{"formula": "Nb2C", "sg": "P-3m1", "xc": "vdW-DF2", "D(E) averaged from about 0.4 eV below to about 0.4 eV above EF [states/eV per atom]": 0.526}